According to PBEsol on r2SCAN+rVV10 geometries, a substrate-free Hf0.5Zr0.5O2 film 6 cation layers thick, cut parallel to the (101) plane of the tetragonal P42/nmc crystal (indexed on a 3.6 × 3.6 × 5.2 Å cell, Hf and Zr in alternate planes, bare, doped with 2 Sm for Hf and 1 O vacancy per 45 Å² cell, dopants in the second cation layer) (remark: the same calculation in r2SCAN+rVV10 missed its lab check; the doped film is only metastable with the dopants in the middle; includes a rearrangement of a face with the dopants in the middle) has an energy of segregation from the centre of the film (negative if favourable) of -0.482 eV per Sm.